First-principles data

| crystal | symmetry | system | theory | remark | In impurity formation energy in the Mo-rich limit, referenced to bulk In [eV] | In impurity formation energy in the Si-rich limit, referenced to bulk In [eV] |
|---|---|---|---|---|---|---|
| trimolybdenum silicide | #223 | In_{Si}, chemical potentials bounded by the elemental phases or spontaneous vacancy formation, competing compounds not considered | optB86b-vdW on r2SCAN geometries | not checked against measurements | 0.87 | 2.09 |